First-principles data

wurtzite gallium antimonide (#186), (10-10) surface, thickness t = 14.9 Å | PBEsol+D3(BJ) (remark: doubtful: it includes the strain energy of another functional's geometry) | surface formation energy 0.74 J m-2
Ge5 Si1 Ta3 (#5), (001) surface, thickness t = 6.8 Å | r2SCAN (remark: doubtful: it includes the strain energy of another functional's geometry) | surface formation energy 1.88 J m-2
Al1 Ga1 Ti2 (#47), (110) surface, thickness t = 9.3 Å | WC (remark: doubtful: it includes the strain energy of another functional's geometry) | surface formation energy 1.81 J m-2
Cd1 Ni1 Sb4 (#14), (001) surface, thickness t = 9.9 Å | PET-OMat-S (machine-learned potential) | surface formation energy 0.25 J m-2